Computed values

When the reaction Ru(tmm)(CO)3 → Ru(CO)3* + tmm* (Ru(tmm)(CO)3 = tricarbonyl(trimethylenemethane)ruthenium) on bare Cu(110) (1.08 nm² cell) is calculated with r2SCAN+rVV10 (remark: this method missed its lab check on barriers; a higher saddle may lie on the way; crowded by its periodic images), the transition-state level, with the zero of energy at the separated reactants is -2.50 eV.
When the reaction Mo(PhEt)2 → C16H19Mo* + H* (by C-H scission; Mo(PhEt)2 = bis(ethylbenzene)molybdenum) at a full inhibitor layer of butanethiol (bound by BuSH → C4H9S* + ½ H2; 6.1 per nm²), less one molecule per cell, on clean W(110) (1.48 nm² supercell, gas pressure 10 Pa) is calculated with transition-state theory on r2SCAN+rVV10 (remark: not checked against measurements; a structure isn't fully relaxed; an unconfirmed saddle; assumes that the H is carried off; the reference layer relaxed to a lower form; with estimated vibrations), the log10 of the net rate per site in s⁻¹ at 150 °C, ignoring competing reactions is -11.7, the log10 of the net rate per site in s⁻¹ at 250 °C, ignoring competing reactions is -10.1 and the log10 of the net rate per site in s⁻¹ at 350 °C, ignoring competing reactions is -8.9.
When the reaction Ru(tmm)(CO)3 → C7H5O3Ru* + H* (by C-H scission; Ru(tmm)(CO)3 = tricarbonyl(trimethylenemethane)ruthenium) at a full inhibitor layer of pinacolborane (bound by HBpin → BC6H12O2* + ½ H2; 2.5 per nm²) on bare Ru(0001) (1.57 nm² cell) is calculated with r2SCAN+rVV10 (remark: not checked against measurements; the inhibitors move aside, over an unknown barrier; the top may be a constrained point on the way into the layer), the transition-state level, with the zero of energy at the separated reactants is 1.11 eV and the ETS(inhibited) − ETS(uninhibited), each at its best site is 4.74 eV.
We ran r2SCAN+rVV10 on the reaction MoO2Cl* + H2 → MoHO2* + HCl on wurtzite CoO(0001) with 5.7 bridging OH per nm² (a model of cobalt's native oxide), carrying the product of MoO2Cl2 → MoO2Cl* + Cl* (1.40 nm² cell) and found that its final-state (FS) bond length of the new Mo–H bond is 1.72 angstrom.
We ran transition-state theory on HSE06-D3(BJ)//r2SCAN+rVV10 on the reaction [C4H9S]* + MoO2Cl2 → Cl* + [C4H9S]MoO2Cl* at a full inhibitor layer of butanethiol (bound by BuSH + OH* → C4H9S* + H2O; 3.0 per nm²) on hydroxylated m-ZrO2(-111) with 4.5 × 10¹⁴ bridging OH/cm² (1.33 nm² supercell, gas pressure 10 Pa) (remark: not checked against measurements; from a constrained structure, not a true saddle; in the adsorbed product the ligand only bridges to the surface; no saddle was found; the product can fall back, so it assumes a further step that takes 1 s; with estimated vibrations) and found that its log10 of the net rate per site in s⁻¹ at 250 °C, ignoring competing reactions is 1.9, its log10 of the net rate per site in s⁻¹ at 400 °C, ignoring competing reactions is 1.4 and its log10 of the net rate per site in s⁻¹ at 550 °C, ignoring competing reactions is 0.4.
When the reaction [C8H17O3P]H* + HfCl4 → [C8H17O3P]HfCl3* + HCl at a full inhibitor layer of octylphosphonic acid (bound by OctPO3H2 + OH* → PC8H18O3* + H2O; 4.1 per nm²), less one molecule per cell, on amorphous SiO2 with 4.1 OH per nm² (1.45 nm² cell) is calculated with ωB97M-V//r2SCAN+rVV10 (remark: not checked against measurements; a higher saddle may lie on the way; from a constrained structure, not a true saddle; one patch of a glass that a learned potential made; the products lie above the transition state; the reference layer relaxed to a lower form; the slab has a lower form), the transition-state level, with the zero of energy at the separated reactants is -0.49 eV.
When the reaction [C4H9S]* + HfCl4 → Cl* + [C4H9S]HfCl3 at a full inhibitor layer of butanethiol (bound by BuSH + NH2* → C4H9S* + NH3; 3.4 per nm²) on 2×1 reconstruction of Si(100) with one NH2 and one H coadsorbed on each dimer and NH2 at the same end of every dimer in a row (1.18 nm² supercell, gas pressure 10 Pa) is calculated with transition-state theory on optB88-vdW//r2SCAN+rVV10 (remark: not checked against measurements; the separated products may be too high; with estimated vibrations), the −kB d ln k_des/d(1/T) of the gaseous product at 250 °C is 1.10 eV and the log10 of the desorption rate constant of the gaseous product in s⁻¹ at 250 °C is 8.9.
When Mo(CO)6 adsorbed on a full inhibitor layer of trimethoxy(phenyl)silane (bound by SiPh(OMe)3 → SiC8H11O2* + CH3O*; 1.1 per nm²) on bare TiN(100) (1.78 nm² cell) is calculated with optB88-vdW//r2SCAN+rVV10 (remark: not checked against measurements), the molecular adsorption energy (negative if bound) is -1.15 eV.
We ran transition-state theory on rev-vdW-DF2//r2SCAN+rVV10 on the reaction Ru(cymene)(chd·H)* + H2 → RuH(cymene)(chd·H)* + H* (with that H on an atom that held the fragment) on Ru(cymene)(chd)-dosed a-HfO2, 6.7 OH/nm², i.e. O-H* + Ru(cymene)(chd) → O-Ru(cymene)(chd·H)* (1.19 nm² supercell, gas pressure 10 Pa) (remark: not checked against measurements; a by-product's leaving isn't counted; a lower path may exist; a product has no bond to the surface, and might desorb; one patch of a glass that a learned potential made; other bonds change too; with estimated vibrations) and found that its log10 of the net rate per site in s⁻¹ at 150 °C, ignoring competing reactions is -12.9, its log10 of the net rate per site in s⁻¹ at 250 °C, ignoring competing reactions is -9.7, its log10 of the net rate per site in s⁻¹ at 350 °C, ignoring competing reactions is -7.5 and its log10 of the net rate per site in s⁻¹ at 450 °C, ignoring competing reactions is -6.7.
When the reaction O-H* + Hf(MeCp)2Me(OMe) → O-Hf(MeCp)2Me* + MeOH (Hf(MeCp)2Me(OMe) = methoxo(methyl)bis(methylcyclopentadienyl)hafnium) on SiC (4H polytype, (0001) surface, one OH bound to each top Si) (simulation cell cross-section 0.98 nm²) is calculated with optB88-vdW//r2SCAN+rVV10 (remark: not checked against measurements; on the hexagonally stacked one of this polytype's two terraces), the ΔEr for non-interacting reactants going to non-interacting products is 0.52 eV.
We ran HSE06-D3(BJ)//r2SCAN+rVV10 on the reaction MoH(C5H5)2* + H2 → MoH2(C5H5)* + CpH on amorphous TiO2 with 4.1 OH per nm² after the reaction O-H* + MoCp2H2 → O-MoH(C5H5)2* + H2 (simulation cell cross-section 1.46 nm²) (remark: not checked against measurements; one patch of a glass that a learned potential made; the reference surface relaxed to a lower form; the surface rearranged as it relaxed) and found that its energy of the adsorbed products relative to the separated reactants is 0.24 eV, its ΔEr for non-interacting reactants going to non-interacting products is 1.02 eV and its energy of desorption of the volatile product is 0.78 eV.
When the reaction C4H11O3Si* + H2 → Si(nBu)(OH)3 + H* at a full inhibitor layer of butyltrihydroxysilane (bound by Si(nBu)(OH)3 + NH2* → SiC4H11O3* + NH3; 3.4 per nm²) on amorphous Si3N4 with 4.3 NH2 and 4.3 NH per nm² (1.16 nm² cell, gas at 10 Pa) is calculated with transition-state theory on r2SCAN+rVV10 (remark: this method missed its lab check on layers' densities and losses; its edge-sharing tetrahedra may be unusually reactive; one patch of a glass that a learned potential made; the slab has a lower form), the Arrhenius activation energy Ea with the adsorbed state as initial state, T = 250 °C is 2.82 eV, the log10 of the prefactor of the reaction from the adsorbed state in s⁻¹ at 250 °C is 10.8, the base-10 logarithm of the unimolecular rate constant from the adsorbed state in s⁻¹ at 250 °C is -16.4, the log10 kr (reverse reaction, kr in s⁻¹) at 250 °C is -1.3, the −kB d ln k_des/d(1/T) of the gaseous product at 250 °C is 1.13 eV and the log10(A_des / s⁻¹) for the gaseous product at 250 °C is 20.4.